compound; symmetry; system; theory; remark; result
Mo2C; Pbcn; Cl migration by the interstitial mechanism; r2SCAN+rVV10 on rescaled r2SCAN geometries; "not checked against measurements; the lowest interstitial has a host atom off its site, which may take a high barrier to reach; in the undisturbed crystal it would dissolve less, bind to vacancies more strongly and perhaps move faster; the small cell strains the saddle, raising its energy; reaching this path from the most stable site may cost more"; "migration barrier for diffusion along [001] (without zero-point energy) 0.64 eV; migration barrier for diffusion along [001] (with zero-point energy from r2SCAN) 0.63 eV"
Ta; P42/mnm; S migration by the interstitial mechanism; r2SCAN; not checked against measurements; "migration barrier for diffusion along [001] (without zero-point energy) 1.05 eV; migration barrier for diffusion along [001] (with zero-point energy) 1.03 eV"
Ti5Si3; P63/mcm, no. 193; interstitial chlorine (Cl(i)) diffusion; PBEsol on rescaled r2SCAN geometries; not checked against measurements; "migration barrier for diffusion along [001] (without zero-point energy) 2.93 eV; migration barrier for diffusion along [001] (with zero-point energy from r2SCAN) 2.92 eV"
Os; P63/mmc, no. 194; interstitial nitrogen (N(i)) diffusion; r2SCAN; "this method missed its lab check on diffusivities; reaching this path from the most stable site may cost more"; "migration barrier for diffusion along [001] (without zero-point energy) 1.20 eV; migration barrier for diffusion along [001] (with zero-point energy) 1.16 eV"